Simulation summary

compound	case	functional	remark	result
Si	complex of substitutional Al and a H interstitial defect, charge 0, atom: Si with 3 Si at 2.34 to 2.35 Å and 1 Al at 2.38 Å, 2.4 Å from the defect	r²SCAN ΔSCF	such values missed their lab check; one k-point can split like atoms by about 0.3 eV; the frozen core may make Si's shifts 10 to 20% too large	Si 2p core-level shift relative to the perfect crystal -0.46 eV; initial-state Si 2p binding-energy shift with respect to the pristine crystal -0.47 eV; core-hole screening component of the silicon 2p XPS chemical shift vs. the defect-free crystal 0.01 eV
Si(001) with an overlayer of SiO2 (model 2)	Si atom (bonded to 3 O at 1.62 to 1.64 Å and 1 Si at 2.53 Å; 1.2 Å from the defect's centre; 3.2 Å into the amorphous SiO2 from the interface) at an O vacancy (charge 0; 2.5 Å into the amorphous SiO2 from the interface) in a stack	PBEsol ΔSCF on HSE06 geometries	atoms' shifts narrowly missed their lab check; one small model of the interface; the frozen core made Si's shifts 12% too large in test molecules	Si 2p CLS vs. the same atom with the defect absent -0.60 eV; Si 2p initial-state shift referenced to the same atom without the defect -0.05 eV; contribution of final-state screening to the silicon 2p XPS shift compared with the same atom without the defect -0.55 eV
SiO2 on 4H-SiC(1-100)	Si atom (bonded to 1 F at 1.59 Å and 3 C at 1.86 to 1.87 Å; bonded to the added F; 0.3 Å into the 4H-SiC from the interface) at a Si dangling bond (backed by three C) with added F (charge 0; 0.5 Å into the amorphous SiO2 from the interface) in a stack	HSE06 ΔSCF	atoms' shifts narrowly missed their lab check; one small model of the interface; the frozen core made Si's shifts 12% too large in test molecules	ΔBE(Si 2p) vs. the interior average of defect-free 4H-SiC 0.83 eV